- sigma-5 (210)[001] symmetric tilt grain boundary in fcc Al with Cd impurity, solute coverage of one atom per 0.89 nm²: r2SCAN (remark: this method missed its lab check) segregation energy from a substitutional site in bulk Al (negative if bound) (most stable site) -0.54 eV